Calculated properties

bare Cu(111) versus amorphous SiO2 with 4.1 OH per nm², initial uptake of HfCl4 after the inhibitor (dimethylamino)trimethylsilane (100 Pa; a full layer wherever it stays), precursor at 10 Pa by transition-state theory on r2SCAN+rVV10 (no better than guessing on published processes) (remark: this method missed its lab check on sticking probabilities; first steps on ideal surfaces, not a film's selectivity; one patch of a glass that a learned potential made; the limits are for a further step that takes 1 s or no time; the slab has a lower form; this approach missed its lab check on selectivity; uptake on SiO2 may be too high) -> lower bound on log10(r_uptake on Cu(111) / r_uptake on SiO2) at 150 °C 10.7, lower bound on log10(r_uptake on Cu(111) / r_uptake on SiO2) at 250 °C 6.5, upper bound on log10 of the uptake-rate ratio, Cu(111) to SiO2, at 150 °C 13.7, upper bound on log10 of the uptake-rate ratio, Cu(111) to SiO2, at 250 °C 12.0